An Ir-for-Ru substitution (IrRu) in RuCaBN (P4/nmm) (12.5% Ir substitution) was studied in HSE06, where its density of electronic states g(E) within roughly 0.4 eV on either side of the Fermi level equals 0.357 states/eV per atom.
Within r2SCAN+rVV10, TaSn2SSe5 (Cm) is found to have a density of electronic states g(E) within roughly 0.4 eV on either side of the Fermi level of 0.214 states/eV per atom.
A Pb-for-Sn substitution (PbSn) in ordered Sn₀.₂₅Ge₀.₃₇₅Si₀.₃₇₅ (Amm2) (on 1 of 8 sublattice sites) was studied in r2SCAN, where its energy of substitution equals 0.61 eV.
Ga₄CdSb₄S (Cm) was studied in SG4, where its average volume per atom equals 27.7 Å3/atom.
Within PBEsol, a (010) film of LaAcS₄ (slab thickness of about 8 Å, surface indexed in the ordered cell) is found to have an electron affinity χ of 2.95 eV.
A sheet of VMg₂I₆ (P3̄1m) (number of layers: 2) was studied in rVV10, where its electron affinity χ equals 3.43 eV.
Within HSE12s, Rh₂Cr (Cmcm) is found to have a density of electronic states g(E) within roughly 0.2 eV on either side of the Fermi level of 0.737 states/eV per atom.
Hf8C3N2 (C2/m) was studied in rev-vdW-DF2, where its density of electronic states g(E) within roughly 0.4 eV on either side of the Fermi level equals 0.390 states/eV per atom.
Pt₂PuSi₂ (100) (P4/nmm) (6.3 Å thick film) was studied in LDA (remark: not the ground state), where its work function φ equals 4.37 eV.
A Cd-for-Ag substitution (CdAg) in Bi₆AgPt (R3̄) (on 1 of 4 sublattice sites) was studied in SevenNet-l3i5 (machine-learned potential), where its energy of substitution equals -0.03 eV.
Within r2SCAN, a neutral Sc vacancy (VSc) (next to 3 As, 2 S and 1 Se) in ordered Sc₂AsSe₀.₅S₀.₅ (P2/m) (simulation box of 32 atoms) is found to have a density of electronic states g(E) within roughly 0.4 eV on either side of the Fermi level of 0.310 states/eV per atom.
Within PBEsol, Zr₅C₄N (Immm) is found to have a lowest ω_opt(Γ) (< 0 if imaginary) of 143.1 cm-1.